Simulation summary

ruthenium diffusion along the Σ11 (113)[1-10] symmetric tilt grain boundary in face-centered cubic rhodium / RPBE (remark: the same calculation in r2SCAN missed its lab check; not relaxed in its magnetic state) / segregation energy from its most stable site in bulk Rh (negative if bound) 0.00 eV
C diffusion along the coincidence interface of Rh(111) with two sheets of graphene, matched at 13:16 surface cells, rotated by 13.9°, graphene strained by -1.6% and -1.6% / RPBE+D4 (remark: the same calculation in r2SCAN missed its lab check; an idealized interface; its electronic state is unsure; its dispersion energy is unsure) / segregation energy from its most stable site in bulk Rh (negative if bound) -0.36 eV